{"compound": "low-density non-crystalline InGaZnO4 (mass density 5.24 g/cm³)", "system": "O vacancy holding one H (charge 0; as H on metal; the missing O was bonded to 2 Ga and 1 Zn; nearest metals Ga at 1.8 Å, Ga at 2.0 Å, Zn at 2.3 Å, In at 3.4 Å and In at 3.9 Å)", "method": "HSE06 on r²SCAN geometries", "remark": "not checked against measurements; a learned potential made the glass; it may ionize in a larger cell; this form is never the stable one in HSE06", "standard deviation of the whole ESR pattern from In, Ga and H hyperfine splittings [mT]": 168.3, "standard deviation of the whole ESR pattern from In, Ga and H hyperfine splittings (without the nucleus that adds most) [mT]": 19.5, "participation ratio of the spin (as a share of a cell of about 170 atoms)": 0.022}